Formula; Symmetry; Theory; Remark; Density of states within about 0.2 eV of the Fermi energy [states/eV per atom]; Average electron speed at the Fermi level [10⁵ m/s]; Hill-averaged shear modulus GH [GPa]; Hill-averaged Young's modulus [GPa]; observed
NiCu; Pmma; HSE06; doubtful: a missing or small moment may come from starting with too little spin, or none; 0.445; 5.355; 62.08; 165.6; Cu0.5Ni0.5 (alloy, Fm-3m): Young's modulus 200 GPa (film, homogeneous annealed foil, (111) texture, in-plane, microtensile test)